| crystal | method | remark | adsorption energy from the free atom (negative if bound) [eV] |
|---|---|---|---|
| lone Co adatom on the Mn-alloyed Cu(111) surface, with Mn in 25% of top-layer sites | r2SCAN+rVV10 | this method missed its lab check on metal adatoms; the added element's arrangement is assumed | -3.330 |